Computed values

crystal & system & functional & remark & min. d(Ti–Ni), adsorbate Ti to surface Ni [Å] \\
\hline
Ti(OMe)4 adsorbed on bare NiSi(010), in the setting Pnma, whose b is the shortest axis & molecular adsorption, coverage 0.89 nm⁻² & rev-vdW-DF2 & may include a relaxation of the slab itself; partly dissociated, with a bond stretched by over 18%; the thin slab distorts; the surface is metastable, as it has a lower form & 2.39 \\
Ti(OMe)4 adsorbed on bare NiAl(110) & coverage 1.08 per nm², intact & vdW-DF2 & - & 2.36 \\